Crystal & Space group & System & Functional & Remark & Result \\
\hline
cubic ZnBa$_2$SeO$_6$ & #225 & -1.2% strain applied along the [001] axis & SevenNet-0 (machine-learned potential) & - & strain energy E$_s$ -6.450 meV atom⁻¹; uniaxial stress σ (positive in tension) 1.782 GPa \\
tetragonal CdPb$_4$S$_3$Se$_2$ & #139 & -1.2% strain applied along the [001] axis & DFT (PBEsol) & - & strain energy E$_s$ 1.635 meV atom⁻¹; uniaxial stress σ (positive in tension) -1.653 GPa \\
trigonal Bi$_3$ScSb$_2$Te$_9$ & #156 & ε = +1% along [11$\bar{2}$0], all other strain components zero & r2SCAN+D3(BJ) & - & strain energy E$_s$ 0.708 meV atom⁻¹; uniaxial stress σ (positive in tension) 0.700 GPa \\
triclinic ordered In$_{0.5}$Ga$_{0.5}$BAs$_2$ & #1 & biaxially strained by +1.5% in the (001) plane & r2SCAN meta-GGA & - & strain energy E$_s$ 4.257 meV atom⁻¹; average in-plane stress (tensile positive) 2.349 GPa \\
rhombohedral Pb$_2$ZnFeO$_6$ & #146 & +3% strain applied along the [0001] axis & PET-OMat-S (machine-learned potential) & - & strain energy E$_s$ 4.776 meV atom⁻¹; uniaxial stress σ (positive in tension) 3.951 GPa \\
orthorhombic Ag$_2$PdSe & #63 & biaxially strained by -1.5% in the (001) plane & PET-OMAD-S (machine-learned potential) & - & strain energy E$_s$ 3.122 meV atom⁻¹; average in-plane stress (tensile positive) -1.903 GPa \\
delafossite CoPdO$_2$ & - & +2% strain applied along the [0001] axis & MACE-MPA-0 (machine-learned potential) & - & strain energy E$_s$ 3.770 meV atom⁻¹; uniaxial stress σ (positive in tension) 5.385 GPa \\
tetragonal GaIr$_2$Ti & #139 & ε = -3% along [001], all other strain components zero & PET-OMat-S (machine-learned potential) & - & strain energy E$_s$ 12.70 meV atom⁻¹; uniaxial stress σ (positive in tension) -9.559 GPa \\
HfTiO4 & P-421m & +0.5% biaxial strain in the (001) plane & PET-OMat-S (machine-learned potential) & - & strain energy E$_s$ 0.601 meV atom⁻¹; average in-plane stress (tensile positive) 1.648 GPa \\
rhombohedral Ti$_5$Sc$_3$N$_8$ & #166 & ε = +2% along [1$\bar{1}$00], all other strain components zero & MACE-MPA-0 (machine-learned potential) & - & strain energy E$_s$ 5.563 meV atom⁻¹; uniaxial stress σ (positive in tension) 8.493 GPa \\
elpasolite ScNaCs$_2$Cl$_6$ & - & biaxially strained by -1% in the (001) plane & rSCAN & - & strain energy E$_s$ 1.710 meV atom⁻¹; average in-plane stress (tensile positive) -0.573 GPa \\
rhombohedral AlInS$_3$ & #161 & biaxially strained by +1% in the (0001) plane & WC & - & strain energy E$_s$ 2.133 meV atom⁻¹; average in-plane stress (tensile positive) 1.815 GPa \\
rhombohedral Pb$_2$RuCaO$_6$ & #148 & ε = +4.5% along [1$\bar{1}$00], all other strain components zero & PET-OMat-S (machine-learned potential) & - & strain energy E$_s$ 11.02 meV atom⁻¹; uniaxial stress σ (positive in tension) 5.053 GPa \\
Hg3Zn2S5 & R3m & +2% biaxial strain in the (11-20) plane, other dimensions held & Stillinger-Weber (force field) & - & strain energy E$_s$ 9.692 meV atom⁻¹; average in-plane stress (tensile positive) 3.171 GPa \\
cubic Ga$_4$As$_3$Bi & #215 & sheared by +3% between the [001] and [110] axes & MACE-MPA-0 (machine-learned potential) & - & strain energy E$_s$ 2.373 meV atom⁻¹; shear stress τ 0.970 GPa \\
C12H4I4O2S4 & P-1 & +1% biaxial strain in the (100) plane, other dimensions held & optPBE-vdW & - & strain energy E$_s$ 0.076 meV atom⁻¹; average in-plane stress (tensile positive) 0.233 GPa \\
rhombohedral NiTi$_3$S$_6$ & #148 & biaxially strained by -0.8% in the (0001) plane & PET-MAD-S 1.6 (machine-learned potential) & - & strain energy E$_s$ 1.240 meV atom⁻¹; average in-plane stress (tensile positive) -1.483 GPa \\
hexagonal ordered Ba$_{0.5}$Sr$_{0.5}$O & #187 & +1% strain applied along the [11$\bar{2}$0] axis & AM05 & - & strain energy E$_s$ 0.559 meV atom⁻¹; uniaxial stress σ (positive in tension) 0.948 GPa \\
monoclinic AuPd$_8$Ge$_2$ & #12 & biaxially strained by +3% in the (001) plane, cell otherwise fixed & MACE-MPA-0 (machine-learned potential) & - & strain energy E$_s$ 22.90 meV atom⁻¹; average in-plane stress (tensile positive) 7.054 GPa \\
Hf2ZrVMn2Si4 & Cm & +2.4% uniaxial strain along [010] & r2SCAN meta-GGA & - & strain energy E$_s$ 4.861 meV atom⁻¹; uniaxial stress σ (positive in tension) 4.198 GPa \\
monoclinic Bi$_4$CrTe$_7$ & #12 & biaxially strained by -0.8% in the (010) plane & CHGNet 0.3.0 (machine-learned potential) & - & strain energy E$_s$ 0.315 meV atom⁻¹; average in-plane stress (tensile positive) -0.181 GPa \\
Be3N2 & P63/mmc & +3% biaxial strain in the (0001) plane, other dimensions held & PET-OMAD-S (machine-learned potential) & - & strain energy E$_s$ 21.65 meV atom⁻¹; average in-plane stress (tensile positive) 15.76 GPa \\
orthorhombic POI$_3$ & #31 & +0.5% strain applied along the [001] axis & PET-MAD-S 1.6+D3(BJ) (machine-learned potential) & - & strain energy E$_s$ 0.022 meV atom⁻¹; uniaxial stress σ (positive in tension) 0.038 GPa \\
Ti$_3$C$_2$Si MAX phase & - & biaxially strained by +1% in the (10$\bar{1}$0) plane & PET-MAD-S 1.6 (machine-learned potential) & - & strain energy E$_s$ 2.707 meV atom⁻¹; average in-plane stress (tensile positive) 3.525 GPa \\
tetragonal ordered Sn$_{0.2}$Si$_{0.8}$ & #119 & biaxially strained by +2% in the (001) plane & PET-MAD-S 1.6 (machine-learned potential) & - & strain energy E$_s$ 6.747 meV atom⁻¹; average in-plane stress (tensile positive) 2.343 GPa \\
orthorhombic Ni$_3$CoSi$_4$ & #26 & biaxially strained by -1.5% in the (001) plane & DFT (PBEsol) & doubtful & strain energy E$_s$ 4.444 meV atom⁻¹ \\
monoclinic KH$_2$PO$_3$Se & #8 & sheared by +3.6% between the [100] and [010] axes & DFT (PBEsol) & - & strain energy E$_s$ 1.399 meV atom⁻¹; shear stress τ 0.843 GPa \\
trigonal PtCo$_6$Ge$_4$ & #156 & biaxially strained by +3% in the (0001) plane, cell otherwise fixed & PET-OMat-S (machine-learned potential) & - & strain energy E$_s$ 26.46 meV atom⁻¹; average in-plane stress (tensile positive) 9.897 GPa \\
In3AlNAs3 & P3m1 & +2.4% biaxial strain in the (0001) plane & HSE06 hybrid DFT & - & strain energy E$_s$ 12.10 meV atom⁻¹; average in-plane stress (tensile positive) 3.266 GPa \\
triclinic PbSnCd$_2$PAs$_3$ & #1 & biaxially strained by +3% in the (001) plane, cell otherwise fixed & DFT (PBEsol) & - & strain energy E$_s$ 16.48 meV atom⁻¹; average in-plane stress (tensile positive) 3.065 GPa \\
trigonal ordered Mg$_{0.5}$Cd$_{0.25}$Zn$_{0.25}$S & #156 & biaxially strained by -1.2% in the (0001) plane & MACE-MPA-0 (machine-learned potential) & - & strain energy E$_s$ 2.141 meV atom⁻¹; average in-plane stress (tensile positive) -1.249 GPa \\
SnPbSeTe & P4/nmm & -0.75% biaxial strain in the (001) plane & r2SCAN+rVV10 & - & strain energy E$_s$ 1.554 meV atom⁻¹; average in-plane stress (tensile positive) -1.083 GPa \\